Computed values

At the r²SCAN+rVV10 level, orthorhombic HfCuKTeSe2 [#63] shows a density of 6.05 g/cm³, an energy above competing phases of 19 meV/atom and a cohesive energy of 4.42 eV/atom. According to DFT-r2SCAN, epsilon1-Cu3Ge [Pmmn] has a volume of 12.3 Å³/atom.